Calculated properties

formula	space group	system	method	distance from the Cu atom to its nearest neighbour, N (charge 0) [Å]	displacement of the Cu atom from the lattice site (charge 0) [Å]
boron nitride (BN)	F-43m	Cu replacing B	r2SCAN	1.78	0.07